Calculated properties

[r2SCAN+rVV10] CsTh2Te6 in Amm2: calculated band gap = 0.00 eV
[HSE] Mg2CaSr3As4 in Cm: calculated band gap = 1.78 eV
[optB86b-vdW] POI3 in R3m: calculated band gap = 1.34 eV
[r2SCAN+D4] CuCO2F in I-42m: calculated band gap = 2.40 eV
[r²SCAN] MnMg6LiO8 in P4/mmm: calculated band gap = 0.00 eV
[r2SCAN+U] CrKCl3 in Pnma: calculated band gap = 0.72 eV
[DD-r2SCANH with spin-orbit coupling] AgLi3Te4F20 in I-4: calculated band gap = 8.32 eV
[r²SCAN] TaTi2O6 in P42/mnm: calculated band gap = 0.00 eV